{"compound": "MgZr2Ir3", "space_group": "P4/mmm", "system": "(101) slab, 12.4 Å slab", "method": "DFT (PBEsol)", "calculated band gap [eV]": 0.00}